Calculated properties

compound; space group; case; functional; density of states within about 0.4 eV of the Fermi level [states/eV per atom]
La2Ni2GeSi; P4mm; Zn substituting for Si, 1 in 4; rev-vdW-DF2; 0.815